Simulation summary

bare monoclinic-phase HfO2 (001) substrate, C atom (in C3H9Si; bonded to 3 H and Si; C-Si 1.88 Å) of reacted SiHMe3 (split into C3H9Si (on Hf and O) and H (on Hf)), coverage = 0.95/nm2 / r²SCAN+rVV10 (remark: the surface is metastable, as it has a lower form; other products may be lower) / smallest bond length d(C–H) 1.09 Å / longest C-H bond distance 1.11 Å / height above the topmost non-hydrogen atom of the adsorbate-free surface 1.6 Å
ZrO2(-111) (monoclinic, hydroxylated, bridging OH at 4.5 nm⁻²), C atom (in C12H29N3Ta; bonded to 2 H, N and C; one of 4 alike) of the adsorbed product of the step O-H* + Ta(NtBu)(NEt2)3 → O-Ta(NtBu)(NEt2)2* + HNEt2, coverage = 0.75/nm2 / r²SCAN+rVV10 (remark: the product may have lower forms) / smallest bond length d(C–H) 1.09 Å / longest C-H bond distance 1.10 Å / d(C–N) 1.47 Å / interatomic distance between bonded C atoms 1.53 Å / height above the topmost non-hydrogen atom of the adsorbate-free surface 1.7 Å
hydroxylated (0001) surface of α-Al2O3 with a bridging OH density of 15.3 nm⁻², C atom (in C4H10AlO4; bonded to 3 H and Al) of the adsorbed product of the step O-AlMe(OiPr)* + O3 → O-AlMe(OCMe2-OOOH)* (earlier: AlMe2(OiPr) monomer binds at O-H and loses Me as CH4), coverage = 0.73/nm2 / r²SCAN+rVV10 (remark: the product may have lower forms) / smallest bond length d(C–H) 1.09 Å / longest C-H bond distance 1.10 Å / d(C–Al) 1.97 Å / height above the topmost non-hydrogen atom of the adsorbate-free surface 2.7 Å
bare TiSi2 (001) substrate (C54 phase), C atom (in C6H18N3Ti; bonded to 3 H and N; 5.1 Å above the adsorbate-free surface's top heavy atom; one of 5 alike) of reacted TiCp(NMe2)3 (split into C6H18N3Ti (on Si and Ti) and C5H5 (on Ti)), coverage = 0.64/nm2 / r²SCAN+rVV10 (remark: the thin slab distorts; the surface is metastable, as it has a lower form; other products may be lower) / smallest bond length d(C–H) 1.08 Å / longest C-H bond distance 1.10 Å / d(C–N) 1.45 Å